Computed values

rutile (titania), complex of an aluminum-for-titanium substitution and an oxygen vacancy (AlTi–VO), charge 0, spin 1/2, about C1 symmetry, nucleus: O with 3 Ti at 1.86 to 2.00 Å, 2.0 Å from the atom with the most spin / HSE06 (remark: the sign means little, as η is near 1) / eQV_zz/h at the ¹⁷O nucleus: 1.24 MHz / EFG asymmetry parameter η: 0.92
α-aluminium oxide, carbon-for-aluminum substitution (CAl), charge 0, spin 1/2, about C3 symmetry, nucleus: O with 3 Al at 1.76 to 1.86 Å, 2.63 Å from the atom with the most spin, mean of 3 alike / r2SCAN on HSE06 geometries / eQV_zz/h at the ¹⁷O nucleus: 3.23 MHz / spin density integrated over the atom's Voronoi cell: 0.014 electrons
monoclinic zirconium oxide (P2$_1$/c, no. 14), native oxygen interstitial (O$_{i}$), charge +1, spin 1/2, about C1 symmetry, nucleus: O with 1 O at 1.36 Å and 3 Zr at 2.20 to 2.38 Å, 1.36 Å from the atom with the most spin / r2SCAN on HSE06 geometries (remark: this charge is never the stable one) / eQV_zz/h at the ¹⁷O nucleus: -15.3 MHz / spin density integrated over the atom's Voronoi cell: 0.171 electrons
disilicon dinitride oxide (Si$_2$N$_2$O) (Cmc2$_1$, no. 36), complex of a nitrogen vacancy and a hydrogen interstitial (V$_{N}$–H$_{i}$), charge -1, spin 1/2, about C1 symmetry, nucleus: O with 2 Si at 1.62 to 1.66 Å, 1.66 Å from the atom with the most spin / r2SCAN on HSE06 geometries (remark: this charge is never the stable one) / eQV_zz/h at the ¹⁷O nucleus: -4.17 MHz / spin density integrated over the atom's Voronoi cell: 0.020 electrons
alpha-quartz silicon dioxide, complex of a boron-for-silicon substitution and a boron-for-silicon substitution (BSi–BSi), charge -1, spin 1/2, about C1 symmetry, nucleus: O with 2 B at 1.59 to 1.61 Å, with the most spin / r2SCAN on HSE06 geometries / eQV_zz/h at the ¹⁷O nucleus: -12.3 MHz / spin density integrated over the atom's Voronoi cell: 0.836 electrons
monoclinic hafnium dioxide, iron interstitial (Fe$_{i}$), charge +3, spin 3/2, about Ci symmetry, nucleus: O with 4 Hf at 2.16 to 2.28 Å, 2.58 Å from the atom with the most spin, mean of 2 alike / r2SCAN on HSE06 geometries / eQV_zz/h at the ¹⁷O nucleus: 1.33 MHz / spin density integrated over the atom's Voronoi cell: 0.031 electrons
hafnon (hafnium orthosilicate), silicon vacancy (VSi), charge 0, spin 1, about C1 symmetry, nucleus: O with 1 Si at 1.63 Å and 2 Hf at 2.15 to 2.23 Å, 3.28 Å from the atom with the most spin / HSE06 (remark: a lower, rearranged state exists; the state is in doubt; the sign means little, as η is near 1) / eQV_zz/h at the ¹⁷O nucleus: -2.61 MHz / EFG asymmetry parameter η: 0.93
InGaZnO4 (P2/m), Au on Ga's site, Ga and Zn ordered in rows, charge +1, spin 1/2, about Cs symmetry, nucleus: O with 1 Ga at 1.85 Å, 1 Au at 1.99 Å and 1 Zn at 2.04 Å, 3.42 Å from the atom with the most spin, mean of 2 alike / PBEsol on HSE06 geometries (remark: the sign means little, as η is near 1) / eQV_zz/h at the ¹⁷O nucleus: -6.68 MHz
c-indium sesquioxide, scandium-for-indium substitution (ScIn), charge +1, spin 1/2, on the In site with 6 O at a mean 2.19 Å, about C1 symmetry, nucleus: O with 4 In at 2.12 to 2.30 Å, 2.74 Å from the atom with the most spin / r2SCAN on HSE06 geometries / eQV_zz/h at the ¹⁷O nucleus: -1.66 MHz / spin density integrated over the atom's Voronoi cell: 0.125 electrons
beta-silicon nitride, complex of an aluminum-for-silicon substitution and an oxygen interstitial (Al$_{Si}$–O$_{i}$), charge +1, spin 1, about C1 symmetry, nucleus: O with 1 N at 1.45 Å and 1 Al at 1.92 Å, part of the defect, 3.63 Å from the atom with the most spin / HSE06 (remark: the sign means little, as η is near 1) / eQV_zz/h at the ¹⁷O nucleus: -14.3 MHz / EFG asymmetry parameter η: 0.91
beta-gallia (C2/m, no. 12), complex of a native oxygen interstitial and a native oxygen interstitial (O$_{i}$–O$_{i}$), charge -1, spin 1/2, about Ci symmetry, nucleus: O with 4 Ga at 1.98 to 2.13 Å, 2.34 Å from the atom with the most spin, mean of 2 alike / r2SCAN on HSE06 geometries (remark: this charge is never the stable one) / eQV_zz/h at the ¹⁷O nucleus: -1.24 MHz / spin density integrated over the atom's Voronoi cell: 0.044 electrons
zincite (zinc(II) oxide), phosphorus-for-oxygen substitution (PO), charge 0, spin 1/2, about C1 symmetry, nucleus: O with 4 Zn at 1.96 to 1.98 Å, 3.29 Å from the atom with the most spin / r2SCAN on HSE06 geometries / eQV_zz/h at the ¹⁷O nucleus: -0.76 MHz / spin density integrated over the atom's Voronoi cell: 0.029 electrons
rutile stannic oxide (P4$_2$/mnm, no. 136), iron-for-tin substitution (FeSn), charge +1, spin 3/2, about D2h symmetry, nucleus: O with 1 Fe at 1.93 Å and 2 Sn at 2.12 Å, 1.93 Å from the atom with the most spin, mean of 2 alike / r2SCAN on HSE06 geometries (remark: the ground state is unsure; the sign means little, as η is near 1) / eQV_zz/h at the ¹⁷O nucleus: 7.42 MHz